Calculated properties

## BaAlSi5O2N7 (P1), at 600 kelvin
r²SCAN results
κL along a: 4.6 W/(m·K)
lattice thermal conductivity along the b axis: 4.1 W/(m·K)
κ_lat (c axis): 3.9 W/(m·K)

## CuIn3P2Te2 (P-4m2), at 300 kelvin
r2SCAN+rVV10 results
lattice thermal conductivity κL: 11 W/(m·K)
lattice thermal conductivity κl in the absence of isotopic disorder: 11 W/(m·K)
phonon thermal conductivity κph in grains of size 100 nm: 4.9 W/(m·K)
lattice contribution to the thermal diffusivity: 7.7 mm²/s
volumetric specific heat at constant volume: 1.41 MJ/(m³ K)
heat-capacity-weighted mean anharmonic linewidth relative to frequency (%): 0.79

## Sr2ZnReO6 (strontium zinc rhenium oxide) (I4/m), at 300 kelvin
r²SCAN results
lattice thermal conductivity κL: 2.0 W/(m·K)
lattice thermal conductivity κl in the absence of isotopic disorder: 2.0 W/(m·K)
phonon thermal conductivity κph in grains of size 100 nm: 1.9 W/(m·K)
lattice contribution to the thermal diffusivity: 0.72 mm²/s
volumetric specific heat at constant volume: 2.78 MJ/(m³ K)
heat-capacity-weighted mean anharmonic linewidth relative to frequency (%): 6.1

## LaIn(AsO4)2 (I-4), at 600 K
r²SCAN results
κL along a: 1.4 W/(m·K)
lattice thermal conductivity along the b axis: 1.4 W/(m·K)
κ_lat (c axis): 0.98 W/(m·K)

## Ga2CrSbO8 (Cmmm), at 600 kelvin
r2SCAN+U results
κL along a: 6.6 W/(m·K)
lattice thermal conductivity along the b axis: 4.3 W/(m·K)
κ_lat (c axis): 7.3 W/(m·K)

## BaCuTe2O7 (Ama2), at 600 kelvin
r²SCAN results
lattice thermal conductivity κL: 2.3 W/(m·K)
lattice thermal conductivity κl in the absence of isotopic disorder: 2.3 W/(m·K)
phonon thermal conductivity κph in grains of size 100 nm: 2.0 W/(m·K)
lattice contribution to the thermal diffusivity: 0.85 mm²/s
volumetric specific heat at constant volume: 2.74 MJ/(m³ K)
heat-capacity-weighted mean anharmonic linewidth relative to frequency (%): 4.7

## CaLa2PdO6 (calcium lanthanum palladium oxide) (P21/c), at 300 kelvin
r²SCAN results
κL along a: 3.4 W/(m·K)
lattice thermal conductivity along the b axis: 3.0 W/(m·K)
κ_lat (c axis): 3.3 W/(m·K)

## BeGeSb2 (I-42d), at 300 K
r2SCAN+rVV10 results
lattice thermal conductivity κL: 37 W/(m·K)
lattice thermal conductivity κl in the absence of isotopic disorder: 39 W/(m·K)
phonon thermal conductivity κph in grains of size 100 nm: 9.8 W/(m·K)
lattice contribution to the thermal diffusivity: 26 mm²/s
volumetric specific heat at constant volume: 1.46 MJ/(m³ K)
heat-capacity-weighted mean anharmonic linewidth relative to frequency (%): 0.36